We ran r2SCAN+D3(BJ)-ATM on the vanadium molybdenum nitride VMoN2 (P-6m2, No. 187) and found that its DOS near E_F (about ±0.2 eV) is 0.467 states/eV per atom and its avg. Fermi velocity v_F is 4.380 10⁵ m/s.

We ran optPBE-vdW on an intermetallic Ba2Cu4Zn5(100) slab (C2/m, No. 12) (10.2 Å thick layer) and found that its DOS near E_F (about ±0.2 eV) is 0.445 states/eV per atom.

We ran N12 on a Nb2CuC MAX phase(11-20) slab (7.8 Å thick layer) and found that its DOS near E_F (about ±0.2 eV) is 0.751 states/eV per atom.

We ran BEEF-vdW on a film with its surfaces parallel to the (010) planes of intermetallic Y2ScRh3 (parent-cubic {110} orientation, with a thickness of about 14 Å) (remark: doubtful) and found that its DOS near E_F (about ±0.2 eV) is 0.611 states/eV per atom.

We ran HSE03 on intermetallic IrCo2Ni (P-6m2, No. 187) and found that its DOS near E_F (about ±0.2 eV) is 0.340 states/eV per atom, its electron spin polarization in an energy window around E_F is -28.22 % and its largest atomic spin magnetic moment is 2.189 Bohr magnetons.

We ran r2SCAN on the (11-20) surface of lanthanum nickel germanide La2Ni3Ge (P-6m2, No. 187) (4.1 Å thick layer) and found that its DOS near E_F (about ±0.2 eV) is 0.831 states/eV per atom.

We ran r2SCAN on the (010) surface of Ba4Sr2Ca3 (C2/m) (4.7 Å film) (remark: doubtful) and found that its DOS near E_F (about ±0.2 eV) is 1.735 states/eV per atom.

When an intermetallic VNi(110) slab (P4/nmm, No. 129) (10.4 Å thick layer) is calculated with r2SCAN, the DOS near E_F (about ±0.2 eV) is 0.968 states/eV per atom.